Simulation summary

LDA gives the (11-20) surface of CdHg2Te3 (space group P3m1) (4.6 Å film) a valence band maximum below the vacuum level of 5.4 eV.
PBEsol gives a 2D sheet of BrCdCl₃Mn (remark: doubtful) a valence band maximum below the vacuum level of 6.3 eV.
PBEsol predicts that a sheet of TiSSe (space group P63mc) (1 layer) has a valence band maximum below the vacuum level of 6.2 eV.
vdW-DF-cx predicts that the (0001) surface plane of Rb-Sn compound RbSn₃ (space group P6₃/mmc, #194) (5.4 Å film) has a valence band maximum below the vacuum level of 3.2 eV.
PBEsol gives AlCScTe (11-20) (space group R3m, #160) (7.6 Å film) a valence band maximum below the vacuum level of 4.2 eV.
PBEsol gives zincblende CdS (110) (18.6 Å film) a valence band maximum below the vacuum level of 6.0 eV. When CdS (phase not stated) is measured, the ionisation energy is 6.7 eV (single crystal, (110) face, 1x1 surface).
PBE+D3(BJ) predicts that a sheet of MgCaCl4 (space group P2/m) (2 layers) has a valence band maximum below the vacuum level of 8.1 eV.
PBEsol gives the (11-20) surface of NiP2O6 (space group P-31m) (9.0 Å film) (remark: not the ground state) a valence band maximum below the vacuum level of 7.0 eV.
r2SCAN gives rocksalt AgCl (001) (space group Fm-3m, #225) (16.8 Å film) a valence band maximum below the vacuum level of 5.8 eV. When AgCl (Fm-3m) is measured, the ionisation energy is 6 eV (photoemission threshold).
LDA gives a 2D sheet of HfSSe (space group P3m1, #156) (1 layer) (remark: doubtful) a valence band maximum below the vacuum level of 5.8 eV.
HSE06@PBE predicts that tetragonal O₂Zr (100) (3.6 Å film) has a valence band maximum below the vacuum level of 7.3 eV.
r2SCAN predicts that GeO₄Zr (010) (space group Cmmm, #65) (10.0 Å film) has a valence band maximum below the vacuum level of 7.2 eV.